## Ni(CH2CHCH2)2 on CH3-precovered (6.7 nm⁻²) Ni-terminated δ-Ni2Si(100), b<a<c, slab area 1.05 × 10⁻¹⁴ cm² per cell
rev-vdW-DF2 results
largest Ni-C bond length inside the adsorbate: 2.02 Å
largest C-C bond length inside the adsorbate: 1.42 Å